{"compound": "ordered Cd0.6Zn0.4Se0.6Te0.4", "space_group": "R3m, no. 160", "method": "r²SCAN", "calculated band gap [eV]": 0.00}
{"compound": "C5H7Br2N5", "space_group": "Pnma, no. 62", "method": "r2SCAN+D3(BJ)+SOC", "remark": "doubtful", "hole mass (harmonic mean over directions) [m_e]": 2.403}